First-principles data

Task: estimate the DFT (r2SCAN) result for RaCl2·H2O [Pnma].
Answer: Vzz(Ra) -11.1 ×10²¹ V/m², η of the EFG at Ra 0.68, Vzz(O) -14.4 ×10²¹ V/m², η of the EFG at O 0.81, O quadrupolar coupling constant CQ (absolute value) 8.89 MHz and highest nuclear quadrupole resonance frequency of oxygen 2.43 MHz

Q: What does r²SCAN+rVV10 give for RhBrCl2 [C2/m]?
A: The Vzz(Cl) is -20.7 ×10²¹ V/m², the η of the EFG at Cl is 0.33, the Cl quadrupolar coupling constant CQ (absolute value) is 41.0 MHz and the highest nuclear quadrupole resonance frequency of chlorine is 20.9 MHz.

Task: estimate the r²SCAN+rVV10 result for TiAs2Te6 [C2/m].
Answer: Vzz(Ti) 1.53 ×10²¹ V/m², η of the EFG at Ti 0.90, Ti quadrupolar coupling constant CQ (absolute value) 9.15 MHz, highest nuclear quadrupole resonance frequency of titanium 1.79 MHz, Vzz(As) -4.99 ×10²¹ V/m² and η of the EFG at As 0.24

Q: What does DFT (r2SCAN) give for ZrPd6Sn [P4/mmm]?
A: The Vzz(Zr) is 0.76 ×10²¹ V/m², the η of the EFG at Zr is 0.00, the Zr quadrupolar coupling constant CQ (absolute value) is 3.21 MHz, the highest nuclear quadrupole resonance frequency of zirconium is 0.964 MHz, the Vzz(Sn) is 0.88 ×10²¹ V/m² and the η of the EFG at Sn is 0.00.

Task: estimate the DFT (r2SCAN) result for TiRhCu [Pnma].
Answer: Vzz(Ti) 0.77 ×10²¹ V/m², η of the EFG at Ti 0.45, Ti quadrupolar coupling constant CQ (absolute value) 4.63 MHz, highest nuclear quadrupole resonance frequency of titanium 0.970 MHz, Vzz(Rh) 4.65 ×10²¹ V/m² and η of the EFG at Rh 0.08

Q: What does DFT (r2SCAN) give for Zr6CrBi2 [P-62m]?
A: The Vzz(Cr) is 3.80 ×10²¹ V/m², the η of the EFG at Cr is 0.00, the Cr quadrupolar coupling constant CQ (absolute value) is 13.8 MHz, the highest nuclear quadrupole resonance frequency of chromium is 6.90 MHz, the Vzz(Bi) is 4.91 ×10²¹ V/m² and the η of the EFG at Bi is 0.00.

Task: estimate the DFT (r2SCAN) result for Mn3Si [I4/mmm].
Answer: Vzz(Si) -0.71 ×10²¹ V/m² and η of the EFG at Si 0.00

Q: What does DFT (r2SCAN) give for Ti2NbCu2Zn2 [C2/m]?
A: The Vzz(Ti) is 1.39 ×10²¹ V/m², the η of the EFG at Ti is 0.79, the Ti quadrupolar coupling constant CQ (absolute value) is 8.30 MHz, the highest nuclear quadrupole resonance frequency of titanium is 1.66 MHz, the Vzz(Nb) is 1.77 ×10²¹ V/m² and the η of the EFG at Nb is 0.89.

Q: What does DFT (r2SCAN) give for Pb2ZrTiO6 [P4mm]?
A: The Vzz(Ti) is 2.00 ×10²¹ V/m², the η of the EFG at Ti is 0.00, the Ti quadrupolar coupling constant CQ (absolute value) is 11.9 MHz and the highest nuclear quadrupole resonance frequency of titanium is 2.56 MHz.

Task: estimate the DFT (r2SCAN) result for AuScOSe [P2221].
Answer: Vzz(Se) -18.1 ×10²¹ V/m² and η of the EFG at Se 0.40

Task: estimate the DFT (r2SCAN) result for MgPd3As [C2/m].
Answer: Vzz(Mg) 0.92 ×10²¹ V/m², η of the EFG at Mg 0.56, Mg quadrupolar coupling constant CQ (absolute value) 4.41 MHz, highest nuclear quadrupole resonance frequency of magnesium 1.26 MHz, Vzz(As) 1.81 ×10²¹ V/m² and η of the EFG at As 0.21

Q: What does r²SCAN+rVV10 give for Cs2Sn2Se5 [C2/c]?
A: The Vzz(Cs) is -4.62 ×10²¹ V/m², the η of the EFG at Cs is 0.97, the Cs quadrupolar coupling constant CQ (absolute value) is 0.383 MHz, the highest nuclear quadrupole resonance frequency of cesium is 0.074 MHz, the Vzz(Sn) is -5.81 ×10²¹ V/m² and the η of the EFG at Sn is 0.53.

Task: estimate the DFT (r2SCAN) result for CaCu4Si2 [Cmmm].
Answer: Vzz(Ca) 0.26 ×10²¹ V/m², η of the EFG at Ca 0.66, Ca quadrupolar coupling constant CQ (absolute value) 0.253 MHz, highest nuclear quadrupole resonance frequency of calcium 0.052 MHz, Vzz(Si) 2.64 ×10²¹ V/m² and η of the EFG at Si 0.02

Task: estimate the DFT (r2SCAN) result for NbPd14Au [P4/mmm].
Answer: Vzz(Nb) -2.95 ×10²¹ V/m², η of the EFG at Nb 0.00, Nb quadrupolar coupling constant CQ (absolute value) 22.8 MHz and highest nuclear quadrupole resonance frequency of niobium 3.80 MHz

Q: What does DFT (r2SCAN) give for SrMg2AuSi [I4mm]?
A: The Vzz(Sr) is 5.57 ×10²¹ V/m², the η of the EFG at Sr is 0.00, the Sr quadrupolar coupling constant CQ (absolute value) is 41.1 MHz, the highest nuclear quadrupole resonance frequency of strontium is 6.85 MHz, the Vzz(Mg) is 0.30 ×10²¹ V/m² and the η of the EFG at Mg is 0.93.

Task: estimate the DFT (r2SCAN) result for MgV4AlC2 [P-6m2].
Answer: Vzz(Mg) -1.32 ×10²¹ V/m², η of the EFG at Mg 0.00, Mg quadrupolar coupling constant CQ (absolute value) 6.35 MHz, highest nuclear quadrupole resonance frequency of magnesium 1.90 MHz, Vzz(Al) -3.68 ×10²¹ V/m² and η of the EFG at Al 0.00

Q: What does DFT (r2SCAN) give for Sc2Pt9Sb [P4/mmm]?
A: The Vzz(Sc) is 0.01 ×10²¹ V/m², the Vzz(Sb) is 4.07 ×10²¹ V/m², the η of the EFG at Sb is 0.00, the Sb quadrupolar coupling constant CQ (absolute value) is 53.4 MHz and the highest nuclear quadrupole resonance frequency of antimony is 16.0 MHz.

Q: What does r²SCAN+rVV10 give for CsHI [Immm]?
A: The Vzz(Cs) is 6.67 ×10²¹ V/m², the η of the EFG at Cs is 0.27, the Cs quadrupolar coupling constant CQ (absolute value) is 0.554 MHz, the highest nuclear quadrupole resonance frequency of cesium is 0.118 MHz, the Vzz(H) is 3.04 ×10²¹ V/m² and the η of the EFG at H is 0.02.

Q: What does r²SCAN+U+rVV10 give for FrBiMnCl6 [P312]?
A: The Vzz(Fr) is -13.6 ×10²¹ V/m², the η of the EFG at Fr is 0.00, the Vzz(Bi) is 1.41 ×10²¹ V/m², the η of the EFG at Bi is 0.00, the Bi quadrupolar coupling constant CQ (absolute value) is 14.4 MHz and the highest nuclear quadrupole resonance frequency of bismuth is 2.41 MHz.

Q: What does DFT (r2SCAN) give for Y3Co8Ga [R3m]?
A: The Vzz(Ga) is -1.09 ×10²¹ V/m², the η of the EFG at Ga is 0.00, the Ga quadrupolar coupling constant CQ (absolute value) is 4.52 MHz and the highest nuclear quadrupole resonance frequency of gallium is 2.26 MHz.

Q: What does r²SCAN+rVV10 give for KYSe2 [R-3m]?
A: The Vzz(Se) is -0.166 ×10²¹ V/m² and the η of the EFG at Se is 0.00.

Task: estimate the DFT (r2SCAN) result for hexagonal PuGa3.
Answer: Vzz(Ga) -2.32 ×10²¹ V/m², η of the EFG at Ga 0.04, Ga quadrupolar coupling constant CQ (absolute value) 9.59 MHz and highest nuclear quadrupole resonance frequency of gallium 4.80 MHz

Q: What does DFT (r2SCAN) give for Mg3(AsO4)2 [Cmce]?
A: The Vzz(As) is 5.31 ×10²¹ V/m², the η of the EFG at As is 0.06, the As quadrupolar coupling constant CQ (absolute value) is 40.0 MHz and the highest nuclear quadrupole resonance frequency of arsenic is 20.0 MHz.

Q: What does DFT (r2SCAN) give for CaMg2Ru [Cmcm]?
A: The Vzz(Ca) is 2.66 ×10²¹ V/m², the η of the EFG at Ca is 0.90, the Ca quadrupolar coupling constant CQ (absolute value) is 2.62 MHz, the highest nuclear quadrupole resonance frequency of calcium is 0.513 MHz, the Vzz(Mg) is 1.54 ×10²¹ V/m² and the η of the EFG at Mg is 0.44.

Task: estimate the r²SCAN+rVV10 result for SrLaAgTe2Se [Cmcm].
Answer: Vzz(Ag) -1.78 ×10²¹ V/m², η of the EFG at Ag 0.81, Vzz(Sr) -2.16 ×10²¹ V/m², η of the EFG at Sr 0.26, Sr quadrupolar coupling constant CQ (absolute value) 15.9 MHz and highest nuclear quadrupole resonance frequency of strontium 2.64 MHz

Q: What does DFT (r2SCAN) give for KAsTeO6 [P312]?
A: The Vzz(K) is -2.73 ×10²¹ V/m², the η of the EFG at K is 0.00, the K quadrupolar coupling constant CQ (absolute value) is 3.98 MHz, the highest nuclear quadrupole resonance frequency of potassium is 1.99 MHz, the Vzz(As) is 1.14 ×10²¹ V/m² and the η of the EFG at As is 0.00.

Q: What does DFT (r2SCAN) give for ErNiGe2 [Immm]?
A: The Vzz(Ni) is 2.30 ×10²¹ V/m², the η of the EFG at Ni is 0.86, the Ni quadrupolar coupling constant CQ (absolute value) is 9.01 MHz and the highest nuclear quadrupole resonance frequency of nickel is 5.02 MHz.

Q: What does DFT (r2SCAN) give for K2Tl2IrO6 [C2/m]?
A: The Vzz(K) is -3.22 ×10²¹ V/m², the η of the EFG at K is 0.29, the K quadrupolar coupling constant CQ (absolute value) is 4.70 MHz, the highest nuclear quadrupole resonance frequency of potassium is 2.38 MHz, the Vzz(Tl) is 23.5 ×10²¹ V/m² and the η of the EFG at Tl is 0.01.

Task: estimate the r²SCAN+rVV10 result for MgAl2Te2Se2 [P1].
Answer: Vzz(Mg) 0.54 ×10²¹ V/m², η of the EFG at Mg 0.33, Mg quadrupolar coupling constant CQ (absolute value) 2.59 MHz and highest nuclear quadrupole resonance frequency of magnesium 0.760 MHz

Q: What does DFT (r2SCAN) give for Ti2NiZn3 [P6/mmm]?
A: The Vzz(Ni) is 4.30 ×10²¹ V/m², the η of the EFG at Ni is 0.00, the Ni quadrupolar coupling constant CQ (absolute value) is 16.9 MHz, the highest nuclear quadrupole resonance frequency of nickel is 8.43 MHz, the Vzz(Zn) is 6.32 ×10²¹ V/m² and the η of the EFG at Zn is 0.53.

Q: What does r²SCAN+rVV10 give for C29H35NO6 [P1]?
A: The Vzz(N) is -10.2 ×10²¹ V/m², the η of the EFG at N is 0.01, the N quadrupolar coupling constant CQ (absolute value) is 5.03 MHz and the highest nuclear quadrupole resonance frequency of nitrogen is 3.79 MHz.

Q: What does DFT (r2SCAN) give for ScMnSn [P-62m]?
A: The Vzz(Sc) is -0.90 ×10²¹ V/m², the η of the EFG at Sc is 0.39, the Sc quadrupolar coupling constant CQ (absolute value) is 4.79 MHz, the highest nuclear quadrupole resonance frequency of scandium is 1.01 MHz, the Vzz(Mn) is 2.15 ×10²¹ V/m² and the η of the EFG at Mn is 0.90.